First-principles data

| Formula | Symmetry | Case | Method | Result |
|---|---|---|---|---|
| Sm5Pt2Te2 | Cmcm | temperature: 300 | Boltzmann equation in r2SCAN | average phonon broadening relative to mode frequency at 300 K from the BTE with the r2SCAN functional 1.96 %; ratio of coherence conductivity κc to total lattice thermal conductivity κL at 300 K (BTE with the r2SCAN functional) 14.85 % |
| CaAg2Te2 | P-3m1, trigonal | - | Boltzmann equation in r2SCAN | average phonon broadening relative to mode frequency at 300 K from the BTE with the r2SCAN functional 20.12 % |
| NaGeSbTe3 | P3m1, trigonal | - | Boltzmann equation in r2SCAN | average phonon broadening relative to mode frequency at 300 K from the BTE with the r2SCAN functional 9.13 % |
| Sc2SiS | R-3m, rhombohedral | temperature: 300, grain: 20 | Boltzmann equation in r2SCAN | average phonon broadening relative to mode frequency at 300 K from the BTE with the r2SCAN functional 0.66 %; ratio of coherence conductivity κc to total lattice thermal conductivity κL at 300 K (BTE with the r2SCAN functional) 0.68 % |
| Rb2Sn2O3 | R-3m, rhombohedral | - | Boltzmann equation in r2SCAN+rVV10 | average phonon broadening relative to mode frequency at 300 K from the BTE with the r2SCAN functional 9.30 % |
| Mg3BiSb | P3m1, trigonal | - | Boltzmann equation in r2SCAN | average phonon broadening relative to mode frequency at 300 K from the BTE with the r2SCAN functional 9.61 % |
| CaB2C6 | P6/mmm, hexagonal | temperature: 300 | Boltzmann equation in r2SCAN+rVV10 | average phonon broadening relative to mode frequency at 300 K from the BTE with the r2SCAN functional 0.96 %; ratio of coherence conductivity κc to total lattice thermal conductivity κL at 300 K (BTE with the r2SCAN functional) 1.34 % |
| KCu2TaSe4 | Ama2, orthorhombic | - | Boltzmann equation in r2SCAN | average phonon broadening relative to mode frequency at 300 K from the BTE with the r2SCAN functional 13.75 % |
| Y2CTe | R-3m, rhombohedral | temperature: 300 | Boltzmann equation in r2SCAN | average phonon broadening relative to mode frequency at 300 K from the BTE with the r2SCAN functional 2.37 %; ratio of coherence conductivity κc to total lattice thermal conductivity κL at 300 K (BTE with the r2SCAN functional) 2.26 % |
| ordered Cs0.5Na0.5GaH4 | R-3, rhombohedral | - | Boltzmann equation in r2SCAN | average phonon broadening relative to mode frequency at 300 K from the BTE with the r2SCAN functional 30.00 % |
| GeVO4 | I41md | temperature: 300 | Boltzmann equation in r2SCAN | average phonon broadening relative to mode frequency at 300 K from the BTE with the r2SCAN functional 1.71 %; ratio of coherence conductivity κc to total lattice thermal conductivity κL at 300 K (BTE with the r2SCAN functional) 4.25 % |
| As2Te2S | R-3m, rhombohedral | - | Boltzmann equation in r2SCAN+rVV10 | average phonon broadening relative to mode frequency at 300 K from the BTE with the r2SCAN functional 39.34 % |